## amorphous In-Ga-Zn oxide (In:Ga:Zn = 1:2:1), Zn atom (bonded to 5 O at 2.02 to 2.20 Å), defect-free, quenched sample 6
r2SCAN results
remark: such values missed their lab check; a learned potential made the glass; the sign means little, as η is near 1
⁶⁷Zn C_Q: 8.4 MHz
EFG asymmetry parameter η: 0.92

## ordered Hf<sub>0.5</sub>Zr<sub>0.5</sub>O<sub>2</sub> [Pc, no. 7], substitutional Sr on the Hf site adjacent to substitutional Ta on the Hf site, polar orthorhombic phase, Hf and Zr in alternate (001) planes, charge 0, spin 1/2, about C1 symmetry, nucleus: Zr with 7 O at 2.03 to 2.29 Å, 4.01 Å from the atom with the most spin
DD-PBE0 on HSE06 geometries results
remark: this charge is never the stable one; the isotropic part lacks core polarization
⁹¹Zr anisotropic hyperfine coupling constant b (A∥ = a + 2b): -5.27 MHz

## product-side complex on the gas-phase abstraction pathway from Zn(C<sub>2</sub>H<sub>5</sub>)<sub>2</sub> + O to Zn(CH<sub>3</sub>CH)(C<sub>2</sub>H<sub>5</sub>) + OH, triplet
PBE0-D3(BJ)//ωB97X-D3(BJ) results
remark: not checked against measurements
298 K enthalpy referenced to the isolated reactants: -203.4 kJ/mol

## β-phase Si<sub>3</sub>N<sub>4</sub>(0001) at coverages of 6.0 NH<sub>2</sub> nm⁻² and 6.0 NH nm⁻², reaction N-SiH2(NHtBu)* + NH2 → N-SiH(NHtBu)* + NH3 (hydrogen abstraction by a radical; following N-H* + SiH2(NHtBu)2 → N-SiH2(NHtBu)* + tBuNH2; the grafted Si is bonded to one NH of the surface), 1.50 nm² cell
HSE06-D3(BJ)//r2SCAN+rVV10 with a CCSD(T) cluster correction results
remark: not checked against measurements
transition-state energy above the adsorbed reactants: 0.25 eV
ΔE<sub>TS</sub> (vs. separated reactants): 0.03 eV
activation barrier for the reverse reaction, starting from the adsorbed products: 1.01 eV
maximum rise in energy from any state to a later one on the full reaction and desorption profile: 0.27 eV

## cyclo[C(C)CHCHCHCH] adsorbed on Rh(100)
rev-vdW-DF2 results
q<sub>Bader</sub>(ads): -0.52 e
adsorption-induced work function change at a coverage of one adsorbate per 1.16 nm²: -0.63 eV
maximum harmonic vibrational wavenumber of the adsorbate: 3070 cm⁻¹

## H<sub>3</sub>O⁺-assisted hydrolysis of Si(OSiH<sub>3</sub>)(OH)<sub>2</sub>–OSiH<sub>3</sub> (a cluster mimicking SiO<sub>2</sub>) at the Si–O bond in water, 6 further explicit waters, etchant at 1 mol/L, associative path
LC-ωPBE-D3(BJ)/SMD//B3LYP-D4 results
remark: this method missed its lab check; the change with temperature is unreliable; probably too high, as the hydronium must stay beside the bond
common logarithm of the transition-state theory (TST) rate per bond per second in 1 molar etchant at 80 °C: -0.7
common logarithm of the transition-state theory (TST) rate per bond per second in 1 molar etchant at 160 °C: -0.3

## reaction (EtCp)* → cyclo[C(CH2CH2)CHCHCHCH]* + H* on Al/Ru-terminated RuAl(110)
RPBE//rev-vdW-DF2 results
remark: not checked against measurements
ΔE of reaction with adsorbates at infinite separation: 0.03 eV

## GaN, substitutional Li on the Ga site adjacent to substitutional Mn on the Ga site, charge -2, spin 2, about Cs symmetry
DD-PBE0 on HSE06 geometries results
spin population summed over all Ga atoms: 0.12 electrons
spin population summed over all Li atoms: 0.00 electrons
spin population summed over all Mn atoms: 3.81 electrons
spin population summed over all N atoms: 0.08 electrons

## PbZrO<sub>3</sub> [Pbam, no. 55], substitutional Si on the Pb site, on the 4g site with 4 O neighbours at a mean 2.50 Å
HSE06 results
remark: a lower state may be missing; the host's gap is unsure
(2+/0) level relative to the valence band maximum: 2.91 eV
(2+/0) level's depth below the conduction band minimum: 1.01 eV

## 2H-MoSe2 [P63/mmc], Pb on Mo's site
r2SCAN+rVV10 results
remark: the spin is unsure
on-site magnetic moment of Pb in the -1 charge state, integrated over the PAW sphere: 0.01 μB

## CH2C(CH)NH adsorbed on Al/Cu-terminated θ-CuAl2(101)
RPBE//rev-vdW-DF2 results
remark: the same calculation in rev-vdW-DF2 missed its lab check; a pose that displaces a surface atom is lower
E<sub>form</sub> (ref. CH<sub>4</sub>(g), NH<sub>3</sub>(g), H<sub>2</sub>(g)): 4.68 eV

## AlH(CH<sub>3</sub>)<sub>2</sub>I on η2-CuAl(001), Al/Cu termination, axes chosen so that b < c < a
rev-vdW-DF2 results
remark: this method missed its lab check
ΔE<sub>form</sub> (ref. Al(s), CH<sub>4</sub>(g), HI(g), H<sub>2</sub>(g)): -1.64 eV

## hexagonal BN, N-on-B antisite defect adjacent to substitutional O on the N site, at the measured lattice, charge -1, Cs symmetry, atom: the defect's N, with 2 N as neighbours
r2SCAN results
single-atom spring constant k<sub>max</sub> along the stiffest direction with all other atoms clamped: 27.1 eV/Å²
middle eigenvalue of the on-site force-constant matrix with all other atoms held fixed: 21.6 eV/Å²
smallest eigenvalue of the on-site force-constant matrix with all other atoms held fixed: 8.88 eV/Å²

## amorphous In-Zn-O with In:Zn = 2:1, O atom (bonded to 3 In and 1 Zn at 2.03 to 2.20 Å), defect-free, quenched sample 8
HSE06 on r2SCAN geometries results
remark: such values missed their lab check; a learned potential made the glass
nuclear quadrupole coupling constant C_Q of ¹⁷O: -2.72 MHz

## Hf<sub>0.5</sub>Zr<sub>0.5</sub>O<sub>2</sub> (polar orthorhombic Pca2₁) doped with Be on 3.12% of the cation sublattice and charge-balanced by vacancies on 1.56% of O sites, (001) film at -2% biaxial strain, one quasi-random Zr16Hf15BeO63 cell, uniform polarization reversal with oxygen crossing the cation planes, through Pbcm
LDA results
remark: not checked against measurements
ΔE<sub>sw</sub> (switching barrier): 118.2 meV per formula unit
reaction energy of polarization switching, E<sub>final</sub> − E<sub>initial</sub>, without dopant rearrangement: 3.6 meV per formula unit
P<sub>s</sub> along c (ΔP/2): 65.8 μC cm⁻²

## hydrogen-occupied oxygen vacancy (one H) in a-In-Ga-Zn-O, metal atomic ratio In:Ga:Zn = 3:2:1, mean over sites
r2SCAN + transition-state theory results
remark: a learned potential made the glass; not checked against measurements; in r2SCAN it would probably ionise first at some sites; leaves out hops that are too fast for the theory, which lowers the mean
log10 of the jump rate in Hz at 400 °C, lowest-barrier H hop between metal neighbours, charge state +1: 1.3